Calculated properties

When K1 Na1 Se3 Zr1 (C2/c) is calculated with r2SCAN+rVV10 shifted to the HSE06 gap, the refractive index at long wavelengths is 2.32, the electronic permittivity is 5.36, the refractive index at 589 nm is 2.59, the birefringence at long wavelengths is 0.223, the birefringence at 589 nm is 0.369 and the onset of direct absorption at 1 per μm is 2.47 eV.
When Ga4 La1 Pd2 Ru1 (R-3m) is calculated with r²SCAN, the mean Bader basin volume (La) is 23.9 Å³, the mean Bader basin volume (Ru) is 16.7 Å³, the mean Bader basin volume (Pd) is 19.9 Å³ and the mean Bader basin volume (Ga) is 15.4 Å³.
We ran r²SCAN on C12 Fe8 La21 Sn7 (Fm-3m) and found that its net moment is 0.00 μB/atom.
We ran r²SCAN on MgIn2F4 (I4/mmm) and found that its energy of formation is -2.60 eV/atom.
When Gd1 O8 Rb1 S2 (P2/c) is calculated with r²SCAN, the net moment is 0.58 μB/atom.
We ran r2SCAN+SOC on Ca1 La1 N1 O1 (R3m) and found that its r2SCAN gap with the coupling is 2.10 eV.
When Ag1 Cl9 Mn2 Tl3 (P-3m1) is calculated with r2SCAN+U+rVV10, the resistivity times mean free path along worst axis is 83.9 ×10⁻¹⁶ Ω m² and the spin polarisation of current is 100 %.
We ran HSE06 on Ba1 Fe2 Ge1 N2 (P2_1/m) and found that its computed least direct gap is 0.51 eV.
When Au3 Ca2 Ga4 Sb1 (P-4m2) is calculated with r²SCAN, the energy of formation is -0.53 eV/atom.
When In1 O6 Sr2 U1 (P2_1/c) is calculated with HSE06, the computed least direct gap is 3.90 eV.
When Fe1 Rb1 S1 Se1 (Immm) is calculated with r2SCAN+rVV10, the electron mass (along a) is 2.7 m_e, the electron mass (along b) is 17 m_e and the electron mass (along c) is 31 m_e.
When Ce2 O12 W3 (C2/c) is calculated with r2SCAN+U, the mean Bader charge (Ce) is 2.30 e, the mean Bader charge (W) is 3.08 e and the mean Bader charge (O) is -1.15 e.
We ran r2SCAN+rVV10 on RbMnUTe3 (P21/m) and found that its quadrupole coupling size (Mn) is 14.6 MHz and its highest NQR line (Mn) is 4.19 MHz.
When CeTcIrSi2 (I-4m2) is calculated with r²SCAN, the electrons per atom (filled shells, Ir 5d) is 8.0, the band centre from the Fermi level (filled shells, Ir 5d) is -3.34 eV, the electrons per atom (filled shells, Si 3p) is 2.7 and the band centre from the Fermi level (filled shells, Si 3p) is -3.63 eV.
We ran r²SCAN on La3Zn2In3 (Cmcm) and found that its shear modulus is 35.2 GPa, its Young's modulus is 86.9 GPa, its Poisson ratio is 0.23, its density is 6.82 g/cm³, its hydrostatic bulk modulus is 54.1 GPa and its universal anisotropy index is 0.21.
When Hf1 P1 Te1 (Immm) is calculated with r²SCAN, the states at the Fermi level per eV per atom of its element (Hf 5d) is 0.076, the states at the Fermi level per eV per atom of its element (P 3p) is 0.045, the states at the Fermi level per eV per atom of its element (Te 5s) is 0.001 and the states at the Fermi level per eV per atom of its element (Te 5p) is 0.090.
When SrZn3Al2 (P6/mmm) is calculated with r²SCAN, the electrons per atom (filled shells, Zn 3d) is 9.9, the band centre from the Fermi level (filled shells, Zn 3d) is -7.89 eV, the electrons per atom (filled shells, Al 3p) is 3.0 and the band centre from the Fermi level (filled shells, Al 3p) is -3.58 eV.
When In1 Mg3 Pd2 (P4/mmm) is calculated with r²SCAN, the interband ε2 (3 eV) is 8.4 and the interband ε2 (5 eV) is 3.6.
We ran r²SCAN on Ca3 Ga2 In2 (C2/m) and found that its mean Bader charge (Ca) is 1.37 e, its mean Bader charge (In) is -1.17 e and its mean Bader charge (Ga) is -0.88 e.
When Cu3 Mg1 (P6_3/mmc) is calculated with r²SCAN, the absorption of a small sphere in water (400 to 700 nm) is 24 μm²/μm³ and the absorption of a small sphere in water (700 to 1350 nm) is 1.4 μm²/μm³.
When F5 O1 Rb2 Ta1 (I4mm) is calculated with r2SCAN shifted to the HSE06 gap, the refractive index at 589 nm (across c) is 1.48 and the refractive index at 589 nm (along c) is 1.57.
We ran r²SCAN on Y2CoAs (Amm2) and found that its elastic constant (C44) is 52.3 GPa, its elastic constant (C55) is 60.9 GPa and its elastic constant (C66) is 74.0 GPa.
We ran r²SCAN on Al10 Ir2 Sr1 (Cmcm) and found that its volume is 16.5 Å³/atom.
We ran r2SCAN+rVV10 on Hf1 Te5 (Cmcm) and found that its wavelength (dip in reflectance) is 400 nm and its reflectance (dip in reflectance) is 32 %.
When K1 Nb3 O8 (Pmmn) is calculated with r2SCAN shifted to the HSE06 gap, the refractive index at long wavelengths is 1.97, the electronic permittivity is 3.88, the refractive index at 589 nm is 2.02, the birefringence at long wavelengths is 0.097, the birefringence at 589 nm is 0.101 and the Abbe number is 27.
When O12 Sr4 Ti3 Zn1 (Im-3m) is calculated with r²SCAN, the field gradient's asymmetry (Ti) is 0.00, the quadrupole coupling size (Ti) is 9.31 MHz and the highest NQR line (Ti) is 1.99 MHz.
We ran r²SCAN on La6 Mg5 Sn1 (Cmmm) and found that its field gradient Vzz (Sn) is 1.38 ×10²¹ V/m² and its field gradient's asymmetry (Sn) is 0.43.
When At1 Ca2 N2 (C2/c) is calculated with r²SCAN, the mean electron mass is 1.40 m_e.
We ran r²SCAN on Ge2 Ni4 Zr3 (P-62m) and found that its mean Bader basin volume (Zr) is 13.8 Å³, its mean Bader basin volume (Ni) is 14.0 Å³ and its mean Bader basin volume (Ge) is 19.7 Å³.
When Cu2 Pt3 Y1 (P6/mmm) is calculated with r²SCAN, the unscreened plasma energy of free electrons is 4.46 eV, the least unscreened plasma energy over polarisations is 4.12 eV, the plasmonic quality −ε1/ε2 at 633 nm is 0.19, the sunlight absorbed by an opaque piece is 37 %, the daylight through a 10 nm film is 20 % and the width of hyperbolic range is 0.00 eV.
When Mn1 Na1 O4 P1 (Cmcm) is calculated with HSE06, the sizes of the largest moments within atomic spheres (Mn) is 4.22 μB.
We ran HSE06 on KLiSO4 (Pna21) and found that its computed band gap is 7.35 eV.